First-principles data

formula, system, theory, remark, result
am-InGaZnO4, "Zn atom (bonded to 5 O; 3.86 Å from the defect) at an O vacancy (charge 0; the missing O was bonded to 1 In and 2 Ga; nearest metals Ga at 1.9 Å, In at 2.2 Å, Ga at 3.0 Å, In at 3.0 Å and Zn at 3.5 Å)", r2SCAN, such values missed their lab check; a learned potential made the glass; includes a lasting rearrangement of the glass, ⁶⁷Zn NMR quadrupolar coupling parameter C_Q 20.7 MHz; η_Q 0.66
"methylated amorphous SiO2 (a model of SiOCH), with 2.8 Si-CH3 and 1.4 OH per nm², carrying the product of O-H* + MoOF4 → O-MoOF3* + HF", "reaction MoOF3* + H2 → MoHF3(OH)*, 1.45 nm² cell", HSE06-D3(BJ)//r2SCAN+rVV10, not checked against measurements; one patch of a glass that a learned potential made; the adsorbed and transition states count from slightly different forms of the surface; the reference surface relaxed to a lower form; the slab may have a lower form, E_a from the adsorbed state 2.25 eV